Computed values

Compound, Theory, Remark, Computed insulator band gap [eV]
amorphous Ge0.7Hf0.3O2 on monolayer MoTe2, dielectric-dependent PBE0, a learned potential made the glass; this method failed its lab check, 6.585
InGaAs2 channel with a Nb0.6Hf0.4O1.67N0.42 dielectric, dielectric-dependent PBE0, a learned potential made the glass; this method failed its lab check, 3.888
Si channel with a Ta0.9Al0.1O1.75N0.44 dielectric, dielectric-dependent PBE0, a learned potential made the glass; this method failed its lab check, 4.348
4H-SiC channel with a Ga0.6Hf0.4O1.7 dielectric, dielectric-dependent PBE0, a learned potential made the glass, 5.329
amorphous Hf0.8Al0.2O1.16N0.5 on GaN, dielectric-dependent PBE0, a learned potential made the glass, 4.323
amorphous Sc1O1.29N0.14 on monolayer MoS2, dielectric-dependent PBE0, a learned potential made the glass; this method failed its lab check, 5.055
amorphous Si0.8Ge0.2O2 on 4H-SiC, dielectric-dependent PBE0, a learned potential made the glass, 8.888
amorphous Sm0.6Ta0.4O1.9 on InP, dielectric-dependent PBE0, a learned potential made the glass; this method failed its lab check; 4f levels left out, 5.830
GaN channel with an Al0.9Hf0.1O1.13N0.28 dielectric, dielectric-dependent PBE0, a learned potential made the glass, 5.709
GaN channel with an Al0.8Sn0.2O1.6 dielectric, dielectric-dependent PBE0, a learned potential made the glass, 5.485
1L-WSe2 channel with a Tm2O3 dielectric, dielectric-dependent PBE0, a learned potential made the glass; this method failed its lab check; 4f levels left out, 5.657
4H-SiC channel with a Zr0.7Ti0.3O1.45N0.36 dielectric, dielectric-dependent PBE0, a learned potential made the glass, 3.907
Si channel with an Al0.9Ga0.1O1.5 dielectric, dielectric-dependent PBE0, a learned potential made the glass; this method failed its lab check, 6.798
GaN channel with a Mg0.9Hf0.1O1.1 dielectric, dielectric-dependent PBE0, a learned potential made the glass, 5.853
1L-WSe2 channel with a CaO dielectric, dielectric-dependent PBE0, a learned potential made the glass; this method failed its lab check, 4.768
4H-SiC channel with a Sc0.5Ta0.5O1.71N0.19 dielectric, dielectric-dependent PBE0, a learned potential made the glass, 5.025
InGaAs2 channel with a Ba0.8Zr0.2O1.2 dielectric, dielectric-dependent PBE0, a learned potential made the glass; this method failed its lab check, 4.205
1L-WSe2 channel with a Ho2O3 dielectric, dielectric-dependent PBE0, a learned potential made the glass; this method failed its lab check; 4f levels left out, 5.244
GaN channel with an Al0.5Ge0.5O1.5N0.17 dielectric, dielectric-dependent PBE0, a learned potential made the glass, 6.006
Si channel with a Ga0.9Zn0.1O1.45 dielectric, dielectric-dependent PBE0, a learned potential made the glass; this method failed its lab check, 4.538
Ga2AsSb channel with a Si0.9Ga0.1O1.42N0.35 dielectric, dielectric-dependent PBE0, a learned potential made the glass; this method failed its lab check, 7.387
SiGe3 channel with an Al0.8Si0.2O1.6 dielectric, dielectric-dependent PBE0, a learned potential made the glass; this method failed its lab check, 7.533
1L-MoS2 channel with a SiO0.44N1.04 dielectric, dielectric-dependent PBE0, a learned potential made the glass; this method failed its lab check, 5.788
InGaAs2 channel with a BO0.91N0.39 dielectric, dielectric-dependent PBE0, a learned potential made the glass; this method failed its lab check, 8.107